First-principles data

PdNa2H2 (I4/mmm)
functional: DFT-PBE
c-axis resistivity–mean free path product: 607.5 10⁻¹⁶ Ω m²